Simulation summary

Formula & Case & Functional & Remark & Log10 of the uptake rate on Ru(0001) over that on ZrO2 (150 °C) \\
\hline
bare Ru(0001) against ZrO$_{2}$(-111) (monoclinic, hydroxylated, 4.5 bridging OH per nm²) & initial uptake of bis(acetylacetonato)dicarbonylruthenium with no inhibitor, precursor partial pressure 10 Pa & transition-state theory on optB88-vdW//r2SCAN+rVV10 (no better than guessing on published processes) & r2SCAN+rVV10 missed its lab check on sticking probabilities; first steps on ideal surfaces, not a film's selectivity; this approach missed its lab check on selectivity; uptake on Ru(0001) may be too high; uptake on ZrO2 may be too high & 0.0 \\